First-principles data

Task: estimate the r2SCAN+rVV10 result for a gain peak (mostly the antisymmetric deformation of CH3 bonded to Mo) in the infrared difference spectrum (after less before, reacting groups only, field normal to the surface, 20 cm-1 line width) of the step O-MoCl4* + AlMe3 → O-MoMeCl3* + AlMe2Cl (earlier: MoCl5 binds at O-H and loses Cl as HCl) on α-cristobalite SiO2(101) slab bearing 4.9 single silanols (≡Si-OH) per square nanometer of surface (1.6 nm² surface cell) (remark: not checked against measurements; the product may have lower forms).
Answer: IR intensity gained per cell (single-line equivalent at equal height) 3.5 km/mol